DFT results

When atomic B on the Al-terminated θ-CuAl2(001) surface (1.4 B atoms/nm², most stable site) is calculated with rev-vdW-DF2, the height of B relative to the top atomic plane of the clean surface is 0.82 Å, the distance between B and the closest Cu atom is 2.09 Å, the distance between B and the closest Al atom is 2.17 Å and the net Bader charge of B is -2.26 e.